Computed values

Q: What does GW (G0W0@PBEsol) give for Al3InN4 (Cm)?
A: The calculated band gap is 3.62 eV.

Task: estimate the LDA result for RuCu4 (R-3m).
Answer: calculated band gap 0.00 eV

Task: estimate the r2SCAN+rVV10 result for Cu2SiP2Cl2 (Fmm2).
Answer: calculated band gap 0.46 eV

Task: estimate the HSE result for ScIn2GaN4 (Cm) (at 2.5 GPa).
Answer: calculated band gap 2.17 eV